DFT results

r²SCAN run on Ir2ZnAl in P4/mmm finished: lowest q = 0 optical phonon frequency ν_opt (minus sign if imaginary) = 112.0 cm^-1
GGA-PBEsol run on cubic Co3Mn4Pt in Im-3m finished: lowest q = 0 optical phonon frequency ν_opt (minus sign if imaginary) = 127.3 cm^-1